When the initial uptake of bis(cyclopentadienyl)dimethylhafnium after the inhibitor butanal (100 Pa; a layer with a one-molecule gap in each cell wherever it stays) on bare W(110) versus amorphous Si3N4 with 4.3 NH2 and 4.3 NH per nm² (precursor at 10 Pa) is calculated with transition-state theory on rev-vdW-DF2//r2SCAN+rVV10 (no better than guessing on published processes) (remark: this method missed its lab check on sticking probabilities; first steps on ideal surfaces, not a film's selectivity; one patch of a glass that a learned potential made; the limits are for a further step that takes 1 s or no time; the slab has a lower form; this approach missed its lab check on selectivity; uptake on W(110) is rough), the lower limit of log10 of the uptake rate on W(110) over that on Si3N4 (350 °C) is 2.5 and the upper limit of log10 of the uptake rate on W(110) over that on Si3N4 (350 °C) is 4.2.